{"formula": "intact Si–O bond close to the interface between amorphous SiO2 and the amorphous InGaZnO4 beneath it (model 2)", "case": "0.8 Å into the amorphous SiO2 from interface 2, total charge 0, reaction: Si-O + H2 → Si-H + H-O", "xc": "RPBE", "remark": "one path at one site in one model; more than one step, with one saddle converged; no saddle lies above both ends; not checked against measurements", "E_a (forward) [eV]": 0.94, "activation energy of the reverse reaction [eV]": 0.00}